DFT results

rhombohedral barium titanate, Pt-for-Ba substitution (PtBa) by r²SCAN (remark: the spin is unsure) → unpaired electron count at charge +5 1, unpaired electron count at charge +4 0.0, unpaired electron count at charge +2 0.0, unpaired electron count at charge +1 1, unpaired electron count at charge 0 0.0
ordered AlSb<sub>0.5</sub>As<sub>0.5</sub> (P-4m2), I-for-Sb substitution (ISb), ordered alloy by r²SCAN+rVV10 → unpaired electron count at charge +2 0.0, unpaired electron count at charge +1 1, unpaired electron count at charge 0 0.0, I site-projected magnetic moment inside the PAW augmentation sphere, defect charge +1 0.00 μ_B
cubic Sc2O3 (Ia-3), Na on Sc's site, on the 8a site with 6 O neighbours at a mean 2.12 Å by r²SCAN (remark: the spin is unsure) → unpaired electron count at charge +2 2, unpaired electron count at charge 0 0.0, unpaired electron count at charge -1 1, unpaired electron count at charge -2 0.0, Na site-projected magnetic moment inside the PAW augmentation sphere, defect charge +2 0.00 μ_B
ordered Ga<sub>0.875</sub>Al<sub>0.125</sub>As (F-43m), Au-for-Al substitution (AuAl), ordered alloy by r²SCAN (remark: the spin is unsure) → unpaired electron count at charge 0 2, unpaired electron count at charge -1 1, unpaired electron count at charge -2 0.0, Au site-projected magnetic moment inside the PAW augmentation sphere, defect charge -1 0.15 μ_B
cubic perovskite strontium titanate, vanadium-for-Sr substitution by r²SCAN → unpaired electron count at charge +3 0.0, unpaired electron count at charge +2 1, unpaired electron count at charge +1 2, unpaired electron count at charge 0 3, V site-projected magnetic moment inside the PAW augmentation sphere, defect charge +2 0.99 μ_B, V site-projected magnetic moment inside the PAW augmentation sphere, defect charge +1 1.85 μ_B
ordered In<sub>0.25</sub>Al<sub>0.75</sub>As (P-43m), Mg-for-Al substitution (MgAl), ordered alloy by r²SCAN → unpaired electron count at charge 0 1, unpaired electron count at charge -1 0.0, Mg site-projected magnetic moment inside the PAW augmentation sphere, defect charge 0 0.01 μ_B
ordered Mg<sub>0.5</sub>Zn<sub>0.5</sub>Se (P-4m2), Ge-for-Se substitution (GeSe), ordered alloy by r²SCAN+rVV10 (remark: the spin is unsure; a lower state may be missing) → unpaired electron count at charge +4 0.0
rhombohedral perovskite lanthanum aluminate, Re-for-Al substitution (ReAl) by r²SCAN (remark: the spin is unsure) → unpaired electron count at charge -2 0.0, Re site-projected magnetic moment inside the PAW augmentation sphere, defect charge +3 0.74 μ_B, Re site-projected magnetic moment inside the PAW augmentation sphere, defect charge +2 1.51 μ_B, Re site-projected magnetic moment inside the PAW augmentation sphere, defect charge +1 2.30 μ_B, Re site-projected magnetic moment inside the PAW augmentation sphere, defect charge 0 1.60 μ_B, Re site-projected magnetic moment inside the PAW augmentation sphere, defect charge -1 0.84 μ_B
Al7 N8 Sc1 (Cm), substitutional Bi on the Al site, atomically ordered alloy, substitution at the 2a Wyckoff site, 4 neighbouring N atoms, average site–N distance 1.91 Å by r²SCAN → unpaired electron count at charge +2 0.0, unpaired electron count at charge +1 1, unpaired electron count at charge 0 0.0, unpaired electron count at charge -1 1, unpaired electron count at charge -2 0.0, Bi site-projected magnetic moment inside the PAW augmentation sphere, defect charge +1 0.05 μ_B
magnesium aluminate spinel, Sr-for-Mg substitution (SrMg) by r²SCAN → unpaired electron count at charge +1 1, unpaired electron count at charge 0 0.0
ordered Mg<sub>0.25</sub>Zn<sub>0.75</sub>Se (P-43m), Ge-for-Zn substitution (GeZn), ordered alloy by r²SCAN → unpaired electron count at charge +2 0.0, unpaired electron count at charge +1 1, unpaired electron count at charge 0 0.0, Ge site-projected magnetic moment inside the PAW augmentation sphere, defect charge +1 0.16 μ_B
ordered Mg<sub>0.5</sub>Zn<sub>0.5</sub>O (Pmc2<sub>1</sub>), Sn-for-Mg substitution (SnMg), ordered alloy by r²SCAN → unpaired electron count at charge +2 0.0, unpaired electron count at charge +1 1, unpaired electron count at charge 0 0.0, Sn site-projected magnetic moment inside the PAW augmentation sphere, defect charge +1 0.16 μ_B
1T-HfS2 (P-3m1), Ba on Hf's site by r²SCAN+rVV10 (remark: a lower state may be missing) → unpaired electron count at charge -1 1, unpaired electron count at charge -2 0.0, Ba site-projected magnetic moment inside the PAW augmentation sphere, defect charge -1 0.03 μ_B
HfZrO4 (P21), Ca on Hf's site, an ordered alloy by r²SCAN → unpaired electron count at charge 0 0.0, unpaired electron count at charge -1 1, unpaired electron count at charge -2 0.0